Simulation summary

We ran r2SCAN+rVV10 on one Ga atom on free-standing pristine monolayer 1T-SnS2 (at its deepest site) (remark: the spin state depends on the k-mesh) and found that its Hirshfeld moment of Ga is 0.01 μB and its net spin moment is 1 μB.